compound & case & theory & remark & result \\
\hline
short-circuited Pt(111)/wurtzite Al0.67Sc0.33N(0001)/Pt(111) capacitor & 8 cation planes thick, ordered alloy with zigzag chains of the rarer cation, fcc Pt strained to fit the film, abrupt single-domain model, with Al in place of the metal of the electrode's first plane at its top interface & LDA on r2SCAN+rVV10 geometries & not checked against measurements; an electrode reconstructed & difference between the polarities in the two interfaces' mean electron barrier (polarized up minus down) -0.55 eV; energy difference between the polarities (polarized up minus down) 3.66 J/m² \\
a shorted capacitor of wurtzite Al0.67Sc0.33N (0001) between Mo(110) electrodes & 8 cation planes thick, ordered alloy with zigzag chains of the rarer cation, bcc Mo strained to fit the film, abrupt single-domain model, with Sc in place of all the outermost cations at its top interface & r2SCAN+rVV10 & not checked against measurements; carriers spilled into the film in r2SCAN+rVV10, so barriers and fields reflect a pinned band edge, not the interface & difference between the polarities in the two interfaces' mean electron barrier (polarized up minus down) 1.08 eV; voltage on the top electrode that makes both polarities equally stable (to first order) -0.01 V \\
zero-bias MIM junction of FE Hf0.5Zr0.5O2(001) (Pca2_1) with W(110) on both sides & 8 cation planes thick, ordered alloy, bcc W strained to fit the film, abrupt single-domain model, polarization counted from cubic fluorite, with Hf in place of all the outermost cations at its top interface & PBEsol on r2SCAN+rVV10 geometries & not checked against measurements & difference between the polarities in the two interfaces' mean electron barrier (polarized up minus down) -0.01 eV; energy difference between the polarities (polarized up minus down) 0.02 J/m² \\
wurtzite-phase AlN (0001) layer between two grounded Ti-terminated TiN (111) contacts & 8 cation planes thick, rock-salt TiN strained to fit the film, abrupt single-domain model, with 1 N added for each outermost cation at its top interface & r2SCAN+rVV10 & not checked against measurements; an electrode reconstructed & difference between the polarities in the two interfaces' mean electron barrier (polarized up minus down) -0.60 eV; energy difference between the polarities (polarized up minus down) -4.13 J/m²; voltage on the top electrode that makes both polarities equally stable (to first order) 1.54 V \\
short-circuited TiN(111)/Pca2_1-HfO2(001)/TiN(111) heterostructure with each electrode terminated by its Ti plane & 8 cation planes thick, rock-salt TiN strained to fit the film, abrupt single-domain model, polarization counted from cubic fluorite, with 1/2 O added for each outermost cation at its top interface & RPBE on r2SCAN+rVV10 geometries & not checked against measurements & difference between the polarities in the two interfaces' mean electron barrier (polarized up minus down) -0.16 eV; energy difference between the polarities (polarized up minus down) 0.11 J/m² \\
zero-bias MIM junction of FE HfO2(001) (Pca2_1) with Mo(110) on both sides & 8 cation planes thick, bcc Mo strained to fit the film, abrupt single-domain model, polarization counted from cubic fluorite, with 1 O added for each outermost cation at its top interface & r2SCAN+rVV10 & not checked against measurements & difference between the polarities in the two interfaces' mean electron barrier (polarized up minus down) -0.43 eV; voltage on the top electrode that makes both polarities equally stable (to first order) 0.31 V \\
short-circuited TiN(111)/Pca2_1-Hf0.5Zr0.5O2(001)/TiN(111) heterostructure with each electrode terminated by its N plane & 8 cation planes thick, ordered alloy, rock-salt TiN strained to fit the film, abrupt single-domain model, polarization counted from cubic fluorite, with 1/2 O added for each outermost cation at its top interface & TASK on r2SCAN+rVV10 geometries & not checked against measurements; an electrode reconstructed & difference between the polarities in the two interfaces' mean electron barrier (polarized up minus down) -1.41 eV \\
short-circuited capacitor of tetragonal P4mm PbZr0.5Ti0.5O3(001) with TiC(001) electrodes & 16 cation planes thick, ending in (Zr,Ti)O2 below and PbO above, ordered alloy, rock-salt TiC strained to fit the film, abrupt single-domain model & r2SCAN+rVV10 & not checked against measurements; the electrode is strained by up to 7.7%; carriers spilled into the film in r2SCAN+rVV10, so barriers and fields reflect a pinned band edge, not the interface & difference between the polarities in the two interfaces' mean electron barrier (polarized up minus down) -0.34 eV; voltage on the top electrode that makes both polarities equally stable (to first order) -0.27 V \\